An O atom (bonded to 2 In and 1 Ga; 3.38 Å from the defect) at an O vacancy (charge 0; the missing O was bonded to 1 In and 2 Ga; nearest metals In at 1.7 Å, Ga at 1.8 Å, Ga at 2.5 Å, Ga at 3.3 Å and In at 3.4 Å) in non-crystalline In-Ga oxide of metal composition In:Ga = 2:1 was studied in HSE06 on r2SCAN geometries (remark: such values missed their lab check; a learned potential made the glass; includes a lasting rearrangement of the glass), where its electric quadrupole coupling constant C_Q of the O-17 nucleus equals 3.85 MHz.
The Te_Si–Va_Si center in diamond cubic Si (charge +1, spin 1/2, about Cs symmetry, nucleus: Te with 3 Si at 2.59 to 2.60 Å, part of the defect, 3.74 Å from the atom with the most spin) was studied in DD-PBE0 on HSE06 geometries, where its Voronoi spin population of the atom equals 0.012 electrons.
C on O's site next to a vacancy of O in α-Al2O3 in R-3c (charge 0, C1 symmetry, atom: the defect's C, with 4 Al as neighbours) was studied in r2SCAN, where its Einstein wavenumber ν̃_E in the stiffest direction with the remaining atoms held fixed equals 983 cm⁻¹, its Einstein wavenumber along the intermediate principal axis (all other atoms fixed) equals 784 cm⁻¹ and its lowest principal Einstein frequency of the atom with the rest of the lattice held fixed equals 546 cm⁻¹.
the gas-phase reaction La(OiPr)3 + H2O → La(OH)(OiPr)2 + iPrOH was studied in transition-state theory on ωB97M(2)//PBE0-D3(BJ) (remark: not checked against measurements; the saddle lies below the separated products; the reactants first form a complex; the barrier from the reactants' complex may be much higher), where its log10 k_eff (s⁻¹) per molecule at 100 Pa co-reactant pressure and 400 °C equals 6.8.
Within r2SCAN with HSE06 band edges, the point defect Si_Hf in monoclinic HfO2 (remark: the carriers may be the host's own; a charge may not be stable; the host's gap may be too narrow; the carriers probably lie mostly on the host's atoms) is found to have a (+4/+3) transition level above the valence band of 0.36 eV, a (+4/+3) transition level below the conduction band of 5.32 eV, a (+3/+2) triple donor level above the valence band of 0.38 eV and a (+3/+2) triple donor level below the conduction band of 5.30 eV.
O interstitial in amorphous InGaZnO4 (cooling rate 270 K/ps) was studied in HSE06 (remark: a learned potential made the glass; not checked against measurements, and a related check on crystals missed), where its site-to-site standard deviation of the 0/-2 thermodynamic transition level equals 0.15 eV and its standard deviation across defect sites of the 0/-2 thermodynamic transition level measured from the valence band edge equals 0.19 eV.
Co(tmeda) adsorbed on Si-terminated CoSi2(111) precovered with 2.7 Co per nm² (1.12 nm² cell, tmeda: tetramethylethylenediamine) was studied in r2SCAN+rVV10//rev-vdW-DF2 (remark: the same calculation in rev-vdW-DF2 missed its lab check on clean surfaces; may include the slab's own magnetism), where its formation energy relative to Co(s), CH4(g), NH3(g) and H2(g) equals 4.32 eV and its change in adsorption energy relative to the clean surface (positive = weaker binding) equals -0.06 eV.
Within rev-vdW-DF2, atomic I adsorbed on Al/Ni-terminated NiAl(110) precovered with 4.3 I per nm² (0.94 nm² cell) is found to have a minimum bond length from adsorbed-species iodine to surface nickel of 2.68 Å and a minimum bond length from adsorbed-species iodine to surface aluminum of 2.82 Å.
The reaction MoCl5 → MoCl4* + Cl* (dissociative adsorption) on pristine Ru(0001) surface (1.01 nm² supercell) was studied in rev-vdW-DF2//r2SCAN+rVV10 (remark: r2SCAN+rVV10 missed its lab check on barriers; its electronic state is in doubt; other bonds change too), where its backward reaction barrier equals 0.71 eV.
The band of the antisymmetric C-H stretch of CH3 bonded to In (4 modes per cell) at the reacting site after the step O-H* + InMe3 → O-InMe2* + CH4 on hydroxylated α-cristobalite SiO2(101) (single silanols, 4.9 OH/nm²) (1.6 nm² surface cell) was studied in PBEsol (remark: not checked against measurements; the product may have lower forms; rough, from few k-points), where its in-plane IR intensity per cell (x + y) equals 7.1 km/mol.
CH3CH2NHCH3 adsorbed on Ni/Si-terminated NiSi(111) was studied in rev-vdW-DF2, where its minimum bond length from adsorbed-species nitrogen to surface silicon equals 1.98 Å, its length of the C–C bond in the adsorbed state equals 1.52 Å and its longest C-N bond length in the adsorbate equals 1.50 Å.
Within HSE06, hexagonal ReB2 in P63/mmc (r2SCAN structure) is found to have a ρλ along the a axis at constant λ of 18.6 ×10⁻¹⁶ Ω m², a ρλ along the c axis at constant λ of 6.63 ×10⁻¹⁶ Ω m² and a product of bulk resistivity and electron mean free path ρ_0λ (constant λ, conductivity averaged over directions) of 11.6 ×10⁻¹⁶ Ω m².
Within HSE06 (relaxed in HSE06), N_O in amorphous In-Ga-Zn-O (In:Ga:Zn = 5:1:3) (Fermi level at the conduction-band minimum, relative to ½N2 and ½O2) (remark: a learned potential made the glass; not checked against measurements, and a related check on crystals missed) is found to have a formation energy standard deviation among defect sites, charge +1 of 0.36 eV, a formation energy standard deviation among defect sites, charge 0 of 0.24 eV and a formation energy standard deviation among defect sites, charge -1 of 0.41 eV.
wurtzite GaN with Be on 12.5% of the cation sites and compensating vacancies on 4.17% of the N sites (unstressed, one Ga42Be6N46 SQS, +P to −P along the lowest unconstrained path located, 48 f.u. switched) was studied in HSE06 on r2SCAN+rVV10 geometries, where its computed VBM–CBM gap (at the transition state) equals 2.54 eV.
Within r2SCAN, the point defect Mo_Mg in sellaite (MgF2) (remark: the spin is unsure) is found to have a number of unpaired electrons (q = +3) of 1, a number of unpaired electrons (q = +2) of 2, a number of unpaired electrons (q = +1) of 3, a number of unpaired electrons (q = 0) of 2, a number of unpaired electrons (q = -2) of 4 and a local magnetic moment on the Mo atom in charge state +3, within its PAW sphere of 0.88 Bohr magnetons.
Within PW6B95-D3(BJ)//ωB97X-D3(BJ), the ligand redistribution WOF4(g) + AlH3(g) → WH(O)F3(g) + AlH2F(g) (remark: not checked against measurements) is found to have an enthalpy of reaction at 298 K of -54.9 kJ/mol.
Within LDA, monoclinic (P21/c) HfO2 with Ge on 25% of the cation sites (stress-free, one quasi-random Hf24Ge8O64 cell) (remark: the monoclinic phase is strongly distorted) is found to have a ⟨ε^S⟩, static relative permittivity of 20.2, a lowest eigenvalue of the clamped static dielectric tensor of 15.3, an intermediate principal static κ at fixed strain of 18.8 and a maximum principal value of the clamped static dielectric tensor (constant strain) of 26.4.
Within r2SCAN+rVV10 with HSE06 band edges, Y on Sn's site in α-SnO in P4/nmm (with the pure elements as reservoirs) (remark: an unsure finite-size correction; not checked against measurements) is found to have a defect formation energy with E_F halfway between the VBM and CBM of -3.94 eV and a most stable charge state with the Fermi level at midgap of 1 e.
Within PW6B95-D3(BJ)//ωB97X-D3(BJ), the gas-phase protolysis Ir(MeCp)(chd) + HI → Ir(chd)I + MeCpH (MeCpH: 1-methylcyclopentadiene, chd: 1,3-cyclohexadiene) (remark: the same calculation in ωB97M-V missed its lab check on activation energies; the saddle lies below the separated products) is found to have a singlet TS enthalpy relative to isolated reactants (T = 298 K) of 74.9 kJ/mol.
An In atom (neighbours O at 2.07, 2.10, 2.18, 2.20, 2.35 and 2.49 Å; nearest metal In at 2.94 Å; 3.03 Å from the defect) at interstitial H (charge +1; as a hydroxyl; nearest metals In at 2.6 Å, In at 2.6 Å, In at 2.9 Å, In at 3.0 Å and In at 3.2 Å) in In2O3 in the amorphous state was studied in r2SCAN (remark: such values missed their lab check, which had only other elements; a learned potential made the glass), where its ¹¹⁵In C_Q equals -277 MHz and its EFG asymmetry parameter η equals 0.53.
Within r2SCAN + SOC + Boltzmann transport with a constant mean free path, cubic In2PtLi in Fm-3m, #225 (after r2SCAN structural relaxation) (remark: the same calculation in r2SCAN missed its lab check) is found to have an ordinary Hall coefficient for ω_cτ ≪ 1 at 295 K (R_H < 0 for electrons) of 2.69 ×10⁻¹⁰ m³/C.
Within harmonic transition-state theory on rev-vdW-DF2, *Mo(CO)6 + *O → *Mo(CO)5 + *CO2 on Mo(111) (remark: this method missed its lab check on barriers) is found to have a log₁₀(k_−1/s⁻¹), reverse step, per site with θ = 1 for each reacting adsorbate, T = 300 °C of -1.9.
Within r2SCAN+rVV10, Be/Sn co-substituted wurtzite GaN with cation-site fractions of 4.17% Be and 4.17% Sn (single-domain, fully relaxed Ga44Be2Sn2N48 supercell, one special quasi-random structure) (remark: not checked against measurements) is found to have an elastic stiffness coefficient c11 (Voigt notation) of 358 GPa, an elastic stiffness coefficient c12 (Voigt notation) of 133 GPa, an elastic stiffness coefficient c13 (Voigt notation) of 97 GPa, an elastic stiffness coefficient c33 (Voigt notation) of 395 GPa and an elastic stiffness coefficient c44 (Voigt notation) of 95 GPa.
Within PBEsol, monoclinic (P21/c) Hf0.5Zr0.5O2 with Ge on 6.25% of the cation sites (clamped to the polar phase's (001) plane at 0% biaxial strain, in its own lowest orientation, one quasi-random Hf15Zr15Ge2O64 cell) (remark: not checked against measurements) is found to have a ⟨ε^S⟩, static relative permittivity of 19.9, a static relative permittivity perpendicular to the film plane, strain held fixed, long axis along the normal and twofold axis lying in the plane of 16.7, a mean high-frequency relative permittivity of 5.15, a lowest eigenvalue of the clamped static dielectric tensor of 16.6, an intermediate principal static κ at fixed strain of 21.4 and a maximum principal value of the clamped static dielectric tensor (constant strain) of 21.8.
Within r2SCAN-D4/SMD//B3LYP-D4, the aqueous cleavage of the Si-H bond of SiH2(SiH3)-H (a cluster model of silicon) by OH⁻ (3 further explicit waters, etchant at 1 mol/L, associative path) (remark: this method missed its lab check; in ωB97M-V/SMD it lies below a neighboring minimum, so is no barrier from that side) is found to have a ΔG(TS3, H transfer) vs. separated reactants at 25 °C of 39.4 kJ/mol.
Within HISS, S on O's site near the interface of amorphous Al2O3 on monolayer MoS2 (1.0 Å into the amorphous Al2O3 from interface 1, at a site bonded to 3 Al, Fermi level at the VBM of monolayer MoS2, against orthorhombic S8 and O2 molecules) (remark: one site in one model; includes a wider rearrangement of the stack; not converged with the cell's size; not checked against measurements) is found to have a ΔH_f (q = +2) of 1.69 eV and a ΔH_f (q = +1) of 2.65 eV.
Within binary-encounter-Bethe (BEB) theory on Hartree-Fock orbitals with an ωB97M-V threshold, gaseous In(SiMe3)Cl2 (name: dichloro(trimethylsilyl)indium) (remark: not checked against measurements) is found to have a total EI cross section (70 eV) of 21.3 Å², a total EI cross section (100 eV) of 20.6 Å², a total EI cross section (200 eV) of 16.3 Å², a total EI cross section (500 eV) of 9.55 Å² and a total EI cross section (1000 eV) of 5.80 Å².
Within r2SCAN-D4//ωB97X-D3(BJ), the gas-phase dissociative ionization e⁻ + Al(NH2) → Al + NH2⁺ + 2 e⁻ (remark: not checked against measurements) is found to have a thermochemical reaction threshold ΔE(0 K) of 15.25 eV.
the gas-phase reaction cod → cyclo[CH2CH2CHCHCH2CHCHCH] + H (cod: 1,5-cyclooctadiene) was studied in PBE0-D3(BJ) (remark: not checked against measurements), where its reaction enthalpy at 298 K equals 336.7 kJ/mol and its reaction entropy at 298 K and 1 bar equals 127 J/(mol K).
Within rev-vdW-DF2, the reaction WCl2* → WCl* + Cl* on W(110) is found to have a TS W···Cl distance (bond cleavage) of 3.09 Å, a magnitude of the TS imaginary frequency with the slab atoms held fixed of 129 cm⁻¹, a net QTAIM charge on the adsorbate in the transition state of -0.88 e and a ZPVE correction to the forward barrier height of -0.02 eV.
Within PBEsol, h-BN-like AlN with 18.8% Hf and 6.25% compensating vacancies on the cation sublattice, constrained to be planar (cell and ions relaxed to zero stress, single Al36Hf9N48 SQS cell) (remark: the same calculation in HSE06 missed its lab check) is found to have a computed VBM–CBM gap (counting any defect levels) of 1.92 eV.
Within B2GP-PLYP-D3(BJ)//ωB97X-D3(BJ), the gas-phase ion-pair formation e⁻ + Cu(NH2)(acac) → Cu(NH2)⁺ + acac⁻ + e⁻ (acac: acetylacetonato) (remark: not checked against measurements) is found to have a thermochemical reaction threshold ΔE(0 K) of 7.80 eV.